When the gas-phase reaction SnMe2F2 → SnMe2F + F is calculated with a collision-limit estimate on ωB97M(2)//PBE0-D3(BJ) (remark: not checked against measurements), the upper bound on log10(k∞/s⁻¹) at 200 °C is -38.7, the upper bound on log10(k∞/s⁻¹) at 300 °C is -28.9 and the upper bound on log10(k∞/s⁻¹) at 400 °C is -22.0.